Simulation summary

| Compound | Symmetry | System | Method | Remark | Surface formation energy [J/m²] |
|---|---|---|---|---|---|
| monoclinic GaNbP<sub>2</sub>O<sub>12</sub>S (010) | Cc, #9 | - | r2SCAN | - | 0.9 |
| monoclinic Ni<sub>5</sub>O<sub>6</sub> (10-1) | C2/m, #12 | - | r²SCAN+U+rVV10 | - | 1.1 |
| LuPt2Si | Pnma | (110) surface | PBEsol | - | 1.7 |
| monoclinic In<sub>7</sub>FeMg<sub>8</sub>F<sub>40</sub> (31-1) | C2, #5 | - | r2SCAN | may be polar | 0.7 |
| orthorhombic CoFe<sub>2</sub>B<sub>2</sub> (101) | Cmmm, #65 | - | r2SCAN | - | 2.3 |
| trigonal Ti<sub>6</sub>N (2-1-11) | P-31m, #162 | - | r2SCAN | - | 2.1 |
| tetragonal Hf<sub>3</sub>Sb (110) | I-4, #82 | - | r2SCAN | - | 1.5 |
| trigonal MoIn<sub>2</sub>O<sub>6</sub> (10-10) | P321, #150 | - | r²SCAN+rVV10 | - | 1.3 |
| rhombohedral ScSbS<sub>3</sub> (0001) | R3m, #160 | - | r²SCAN+rVV10 | may be polar | 0.2 |
| orthorhombic NbSi (121) | Immm, #71 | - | r2SCAN | - | 2.1 |
| Ti3P-type Nb3Si | P42/n | (110) surface | r²SCAN+rVV10 | - | 2.5 |
| monoclinic AsSe<sub>2</sub> (20-3) | C2, #5 | - | r²SCAN+rVV10 | - | 0.5 |
| cubic Al<sub>5</sub>Cu<sub>24</sub> (110) | I-43m, #217 | - | r2SCAN | - | 1.6 |
| orthorhombic IrNi<sub>2</sub> (051) | Immm, #71 | - | r²SCAN+rVV10 | - | 2.7 |
| tetragonal Ga<sub>2</sub>Hf (114) | I4<sub>1</sub>/amd, #141 | - | r2SCAN | - | 1.4 |
| cubic Be<sub>2</sub>AuRh (111) | Fm-3m, #225 | - | r2SCAN | - | 1.8 |
| monoclinic MoIn<sub>31</sub>Te<sub>16</sub>Se<sub>32</sub> (11-1) | Cm, #8 | - | r²SCAN+rVV10 | - | 0.4 |
| hexagonal Sn<sub>3</sub>Hf<sub>5</sub> (0001) | P6<sub>3</sub>/mcm, #193 | - | r2SCAN | - | 1.6 |
| tetragonal GaCd<sub>2</sub>AgS<sub>4</sub> (102) | I-42m, #121 | - | r²SCAN+rVV10 | - | 0.6 |
| Sr5Fe5O14 | Pmmm | (010) surface | r2SCAN | - | 1.1 |
| monoclinic In<sub>5</sub>Cu<sub>2</sub>Zr<sub>4</sub> (100) | P2/m, #10 | - | r2SCAN | - | 1.2 |
| cubic Pd<sub>20</sub>Na<sub>3</sub>P<sub>6</sub> (111) | Fm-3m, #225 | - | r2SCAN | - | 1.2 |
| Cu9Al27As18TeSe17 | Pmm2 | (111) surface | r2SCAN | may be polar | 0.8 |
| monoclinic Cd<sub>2</sub>Ge<sub>2</sub>As<sub>3</sub>P (201) | C2, #5 | - | r²SCAN+rVV10 | - | 0.8 |